compound; space group; system; theory; q_Bader(Be) at the transition state [e]; μ(Be) at the transition state [μ_B]; relaxation volume at the saddle point [Å³]; minimum Be-C distance at the transition state [Å]; minimum Be-Ti distance at the transition state [Å]
TiC; No. 225; interstitial Be diffusion; DFT-r2SCAN; 1.54; 0; 10.8; 1.59; 1.96